Calculated properties

compound; system; method; remark; E_ads of the molecule (negative = bound) [eV]
a-Si3N4 slab terminated by NH2 (4.3 nm⁻²) and NH (4.3 nm⁻²); hexamethyldisilazane adsorbed, 1.16 nm² cell; optB88-vdW//r2SCAN+rVV10; "not checked against measurements; one patch of a glass that a learned potential made; the slab has a lower form"; -1.00
methylated a-SiO2 (SiOCH model) with 2.8 Si-CH3 and 1.4 OH per nm²; "(1-ethyl-1,4-cyclohexadiene)(ethylbenzene)ruthenium adsorbed on a full inhibitor layer of (dimethylamino)trimethylsilane (bound by SiMe3(NMe2) + H* → SiC3H9* + C2H7N; 0.7 per nm²), 1.45 nm² cell"; rev-vdW-DF2//r2SCAN+rVV10; "not checked against measurements; crowded by its periodic images; one patch of a glass that a learned potential made; the slab may have a lower form"; -0.76
bare copper(111); "tetrakis(ethylmethylamido)hafnium adsorbed on a full inhibitor layer of butylphosphonic acid (bound by BuPO3H2 → PC4H10O3* + ½ H2; 5.4 per nm²), 1.48 nm² cell"; r2SCAN+rVV10; not checked against measurements; -0.59
H/O/TiN(111) with a full O layer on the next-layer N sites and an H:O ratio of 1:3, H sitting on O; tetrakis(dimethylamido)molybdenum adsorbed, 0.93 nm² cell; optB88-vdW//r2SCAN+rVV10; "not checked against measurements; a lower, reacted state exists"; -1.32
bare ruthenium(0001); tetrakis(ethylmethylamido)hafnium adsorbed, 1.01 nm² cell; r2SCAN+rVV10; crowded by its periodic images; -3.86
amorphous Al2O3 with 7.2 OH per nm²; "bis(ethylcyclopentadienyl)ruthenium adsorbed on a full inhibitor layer of ethanol (bound by EtOH + OH* → C2H5O* + H2O; 5.4 per nm²), less one molecule per cell,, 1.11 nm² cell"; rev-vdW-DF2//r2SCAN+rVV10; "not checked against measurements; one patch of a glass that a learned potential made; the slab has a lower form"; -0.79
a-HfO2 with a surface OH coverage of 6.7 per nm²; "bis(ethylcyclopentadienyl)ruthenium adsorbed on a full inhibitor layer of 3-hexyne (bound by hexyne + H* → C6H11*; 2.5 per nm²), 1.19 nm² cell"; rev-vdW-DF2//r2SCAN+rVV10; "not checked against measurements; one patch of a glass that a learned potential made"; -0.66
bare tungsten(110); "MoF6 adsorbed on a full inhibitor layer of trimethoxy(propyl)silane (bound by Si(nPr)(OMe)3 → SiC5H13O2* + CH2O* + ½ H2; 2.0 per nm²), 1.48 nm² cell"; optB88-vdW//r2SCAN+rVV10; "not checked against measurements; the adsorbed precursor is ionized, so this holds only at about one per cell"; -2.21
bare molybdenum(110); "bis(tert-butylimido)bis(dimethylamido)molybdenum adsorbed on a full inhibitor layer of aniline (bound by aniline → C6H6N* + ½ H2; 2.6 per nm²), 1.54 nm² cell"; r2SCAN+rVV10; not checked against measurements; -0.95
a-TiO2 with a surface OH coverage of 4.1 per nm²; "bis(ethylcyclopentadienyl)ruthenium adsorbed on a full inhibitor layer of butanethiol (bound by BuSH + OH* → C4H9S* + H2O; 2.7 per nm²), 1.46 nm² cell"; r2SCAN+rVV10; "not checked against measurements; one patch of a glass that a learned potential made"; -0.84